Computed values

Crystal, Space group, System, Functional, Result
TaHf7C8, "Fm-3m, #225", (100) surface plane, r2SCAN, specific surface energy 1.82 J/m^2
HfBaTe3, "Pnma, #62", -, r2SCAN, volume 34.0 Å3/atom